DFT results

- bare Cu(111), ordered monolayer of the phosphonic acid C12H27O3P (R-PO(OH)2 → RPO3H* + ½ H2, R = dodecyl), 4.55 molecules per nm², 1 per cell: rev-vdW-DF2 total number of gauche linkages in the tails 0 per cell, mean count of surface attachment bonds 3 per molecule, mean O_ads–Cu_surf bond length 2.18 angstrom
- clean ruthenium (0001) surface, ordered monolayer of the thiol C11H24S (R-SH → RS* + ½ H2, R = undecyl), 3.97 molecules per nm², 1 per cell: rev-vdW-DF2 total number of gauche linkages in the tails 0 per cell, mean count of surface attachment bonds 3 per molecule, mean S_ads–Ru_surf bond length 2.33 angstrom